Computed values

Q: What does r2SCAN (our DFT code, on a learned potential's structure, mesh ang: 32) give for the Ru (20-21) GB co-doped with S (interstitial position 1) and N (large-volume substitutional position)?
A: The energy of segregation per defect is -0.96 eV and the GB energy is -0.25 J/m2.

Task: estimate the HSE06 (CP2K, on a learned potential's structure) result for an elementary tellurium jump along O–Si⁴⁺–O in the amorphous SiO2 network (model A, around site 1, intertetrahedral Si–O–Si angles 119° and 138°).
Answer: formation energy with the atom's chemical potential taken in crystalline Si 1.40 eV